Compound & Case & Functional & Remark & Change in oxygen K-edge X-ray absorption onset energy from that of the same atom without the defect [eV] & Shift of the intensity-weighted mean energy of the O K-edge absorption vs. the same atom with the defect absent [eV] \\
\hline
amorphous InGaZnO4 of low density (5.24 g/cm³) & O atom (neighbours Ga at 1.88 Å (which has 4 O), Ga at 1.92 Å (5 O), In at 2.11 Å (4 O); 3.41 Å from the defect) at an O vacancy (charge 0; the missing O was bonded to 2 In and 2 Zn; nearest metals In at 1.8 Å, In at 2.2 Å, Zn at 2.5 Å and Zn at 2.6 Å) & r2SCAN with half a core hole & such values missed their lab check; a learned potential made the glass & -0.48 & 0.53 \\
amorphous In-Ga-Zn oxide (In:Ga:Zn = 3:1:2) & O atom (neighbours In at 2.06 Å (which has 4 O), In at 2.07 Å (5 O), In at 2.17 Å (5 O); 2.08 Å from the defect) at an O vacancy (charge +2; the missing O was bonded to 2 In and 1 Ga; nearest metals In at 2.3 Å, In at 2.4 Å, Ga at 2.6 Å, Zn at 3.4 Å and Ga at 3.5 Å) & LAK with a full core hole on r2SCAN geometries & such values missed their lab check; a learned potential made the glass & -0.84 & 0.05 \\
amorphous mixed oxide of indium, gallium and zinc in the atomic proportions 10:1:1 & O atom (neighbours In at 2.15 Å (which has 6 O), In at 2.22 Å (6 O), In at 2.26 Å (6 O), In at 2.34 Å (5 O); 3.87 Å from the defect) at an O vacancy (charge +2; the missing O was bonded to 3 In and 1 Zn; nearest metals In at 2.5 Å, In at 2.5 Å, In at 2.6 Å, Zn at 2.7 Å and In at 3.3 Å) & r2SCAN with a full core hole & such values missed their lab check; a learned potential made the glass & 0.06 & -0.01 \\
amorphous In-Zn oxide (In:Zn = 1:1) & O atom (neighbours Zn at 1.93 Å (which has 4 O), In at 2.08 Å (5 O), Zn at 2.12 Å (4 O), In at 2.24 Å (6 O); 2.93 Å from the defect) at an O vacancy (charge +2; the missing O was bonded to 1 In and 3 Zn; nearest metals Zn at 2.3 Å, Zn at 2.3 Å, Zn at 2.5 Å, In at 2.5 Å and Zn at 3.0 Å) & r2SCAN with a full core hole & such values missed their lab check; a learned potential made the glass & 0.00 & 0.16 \\
amorphous mixed oxide of indium, gallium and zinc in the atomic proportions 1:2:1 & O atom (of a hydroxyl; neighbours Ga at 1.87 Å (which has 4 O), Zn at 1.98 Å (4 O); H at 0.987 Å; 0.99 Å from the defect) at interstitial H (charge +1; as a hydroxyl; nearest metals Zn at 2.4 Å, Ga at 2.4 Å, In at 2.4 Å, Ga at 2.8 Å and In at 2.8 Å) & LAK with a full core hole on r2SCAN geometries & such values missed their lab check; a learned potential made the glass & 1.89 & 1.00 \\
amorphous form of Ga$_{2}$O$_{3}$ & O atom (neighbours Ga at 1.84 Å (which has 4 O), Ga at 1.96 Å (5 O), Ga at 2.04 Å (4 O); 2.48 Å from the defect) at an O vacancy (charge 0; the missing O was bonded to 3 Ga; nearest metals Ga at 1.4 Å, Ga at 1.6 Å, Ga at 2.1 Å, Ga at 3.0 Å and Ga at 3.4 Å) & r2SCAN with a full core hole & such values missed their lab check; a learned potential made the glass & -0.51 & -0.28 \\
amorphous mixed oxide of indium, gallium and zinc in the atomic proportions 5:1:3 & O atom (neighbours In at 2.09 Å (which has 5 O), In at 2.11 Å (5 O), In at 2.15 Å (5 O); 1.93 Å from the defect) at an O vacancy (charge +2; the missing O was bonded to 4 In; nearest metals In at 2.1 Å, In at 2.4 Å, In at 2.5 Å, In at 2.6 Å and Zn at 3.7 Å) & r2SCAN with half a core hole & such values missed their lab check; a learned potential made the glass & -0.22 & -0.30 \\
amorphous ternary oxide containing indium and zinc in a mole ratio of 1 to 3 & O atom (neighbours Zn at 1.93 Å (which has 4 O), Zn at 2.08 Å (4 O), In at 2.13 Å (4 O), In at 2.48 Å (6 O); 1.81 Å from the defect) at an O vacancy (charge +2; the missing O was bonded to 4 In; nearest metals In at 2.2 Å, In at 2.5 Å, In at 2.6 Å, In at 2.6 Å and Zn at 2.9 Å) & r2SCAN with half a core hole & such values missed their lab check; a learned potential made the glass & -0.15 & -0.39 \\
amorphous mixed oxide of indium, gallium and zinc in the atomic proportions 1:1:2 & O atom (neighbours Ga at 1.89 Å (which has 4 O), Zn at 1.97 Å (4 O), Zn at 2.01 Å (4 O), Zn at 2.04 Å (4 O); 2.21 Å from the defect) at an O vacancy (charge +2; the missing O was bonded to 2 Ga and 1 Zn; nearest metals Ga at 1.7 Å, Zn at 1.9 Å, Ga at 1.9 Å, Zn at 3.3 Å and In at 3.3 Å) & r2SCAN with a full core hole & such values missed their lab check; a learned potential made the glass; the structure isn't a minimum in HSE06; includes a lasting rearrangement of the glass & 0.91 & -0.05 \\
amorphous mixed oxide of indium, gallium and zinc in the atomic proportions 4:2:3 & O atom (of a hydroxyl; neighbours Zn at 1.89 Å (which has 4 O), Zn at 1.93 Å (4 O); H at 0.977 Å; 0.98 Å from the defect) at interstitial H (charge +1; as a hydroxyl; nearest metals Zn at 2.4 Å, Zn at 2.5 Å, Zn at 2.6 Å, In at 2.8 Å and In at 3.6 Å) & r2SCAN with a full core hole & such values missed their lab check; a learned potential made the glass; includes a lasting rearrangement of the glass & 2.08 & 1.01 \\
amorphous mixed oxide of indium, gallium and zinc in the atomic proportions 2:1:2 & O atom (neighbours Ga at 1.82 Å (which has 4 O), Zn at 2.01 Å (4 O), In at 2.08 Å (4 O); 2.77 Å from the defect) at an O vacancy (charge +2; the missing O was bonded to 1 Ga and 3 Zn; nearest metals Ga at 2.1 Å, Zn at 2.2 Å, Zn at 2.3 Å, Zn at 2.7 Å and Zn at 3.2 Å) & LAK with a full core hole on r2SCAN geometries & such values missed their lab check; a learned potential made the glass; includes a lasting rearrangement of the glass & -0.17 & 0.10 \\
amorphous In-Ga-Zn oxide (In:Ga:Zn = 3:1:1) & O atom (neighbours In at 2.09 Å (which has 5 O), In at 2.17 Å (5 O), In at 2.19 Å (5 O); 2.44 Å from the defect) at an O vacancy (charge +2; the missing O was bonded to 4 In; nearest metals In at 2.3 Å, In at 2.4 Å, In at 2.5 Å, In at 2.6 Å and In at 3.6 Å) & r2SCAN with a full core hole & such values missed their lab check; a learned potential made the glass & -0.31 & -0.26 \\